Calculated properties

- Al2Zn3Ag4 [P-1, #2]: r2SCAN meta-GGA mean atoms-in-molecules (AIM) charge on Ag -0.50 e, mean atoms-in-molecules (AIM) charge on Zn 0.06 e, mean atoms-in-molecules (AIM) charge on Al 0.92 e
- ordered Ti2Ga0.5Al2.5 [P4/m, #83]: r2SCAN meta-GGA mean atoms-in-molecules (AIM) charge on Ti 0.85 e, mean atoms-in-molecules (AIM) charge on Ga -1.25 e, mean atoms-in-molecules (AIM) charge on Al -0.43 e
- Na2TaVSe4 [P-6m2]: r2SCAN meta-GGA mean atoms-in-molecules (AIM) charge on Na 0.84 e, mean atoms-in-molecules (AIM) charge on Ta 1.47 e, mean atoms-in-molecules (AIM) charge on V 1.35 e, mean atoms-in-molecules (AIM) charge on Se -1.12 e
- MgCdO2 [Cm]: r2SCAN meta-GGA mean atoms-in-molecules (AIM) charge on Mg 1.73 e, mean atoms-in-molecules (AIM) charge on Cd 1.17 e, mean atoms-in-molecules (AIM) charge on O -1.45 e
- Zr6CoNi [Amm2]: r2SCAN meta-GGA mean atoms-in-molecules (AIM) charge on Zr 0.63 e, mean atoms-in-molecules (AIM) charge on Co -1.93 e, mean atoms-in-molecules (AIM) charge on Ni -1.85 e
- PtK2Cl4 [P4/mmm, #123]: r2SCAN+rVV10 mean atoms-in-molecules (AIM) charge on K 0.86 e, mean atoms-in-molecules (AIM) charge on Pt 0.56 e, mean atoms-in-molecules (AIM) charge on Cl -0.57 e
- TaRh2Ge [I4/mmm, #139]: r2SCAN meta-GGA mean atoms-in-molecules (AIM) charge on Rh -0.63 e, mean atoms-in-molecules (AIM) charge on Ta 1.45 e, mean atoms-in-molecules (AIM) charge on Ge -0.19 e
- C18H36F6N4NiO6S4 [P-1, #2]: r2SCAN+rVV10 mean atoms-in-molecules (AIM) charge on N -1.06 e, mean atoms-in-molecules (AIM) charge on H 0.08 e, mean atoms-in-molecules (AIM) charge on Ni 0.87 e, mean atoms-in-molecules (AIM) charge on C 0.33 e, mean atoms-in-molecules (AIM) charge on O -1.40 e, mean atoms-in-molecules (AIM) charge on S 1.76 e
- Al3ZrSc12 [P4/mmm, #123]: r2SCAN meta-GGA mean atoms-in-molecules (AIM) charge on Sc 0.83 e, mean atoms-in-molecules (AIM) charge on Zr -2.43 e, mean atoms-in-molecules (AIM) charge on Al -2.33 e
- Ba7PdAg4 [Cm]: r2SCAN meta-GGA mean atoms-in-molecules (AIM) charge on Ba 1.06 e, mean atoms-in-molecules (AIM) charge on Pd -1.63 e, mean atoms-in-molecules (AIM) charge on Ag -1.44 e
- Cu11Y6O24 [P-1, #2]: r2SCAN meta-GGA mean atoms-in-molecules (AIM) charge on Y 2.27 e, mean atoms-in-molecules (AIM) charge on Cu 1.23 e, mean atoms-in-molecules (AIM) charge on O -1.13 e
- BaPuO8Te2 [C2/m, #12]: r2SCAN+rVV10 mean atoms-in-molecules (AIM) charge on Ba 1.67 e, mean atoms-in-molecules (AIM) charge on Pu 2.74 e, mean atoms-in-molecules (AIM) charge on Te 2.36 e, mean atoms-in-molecules (AIM) charge on O -1.14 e
- Sn2Zn3Y3 [Cmcm, #63]: r2SCAN meta-GGA mean atoms-in-molecules (AIM) charge on Y 1.53 e, mean atoms-in-molecules (AIM) charge on Zn -0.74 e, mean atoms-in-molecules (AIM) charge on Sn -1.20 e
- La2Co5Si4 [Fmmm]: r2SCAN meta-GGA mean atoms-in-molecules (AIM) charge on La 1.49 e, mean atoms-in-molecules (AIM) charge on Co -0.62 e, mean atoms-in-molecules (AIM) charge on Si 0.03 e
- CaSb2F12 [P-1]: r2SCAN+rVV10 mean atoms-in-molecules (AIM) charge on Ca 1.73 e, mean atoms-in-molecules (AIM) charge on Sb 3.40 e, mean atoms-in-molecules (AIM) charge on F -0.71 e
- ZrOSe [P213]: r2SCAN meta-GGA mean atoms-in-molecules (AIM) charge on Zr 2.39 e, mean atoms-in-molecules (AIM) charge on O -1.32 e, mean atoms-in-molecules (AIM) charge on Se -1.07 e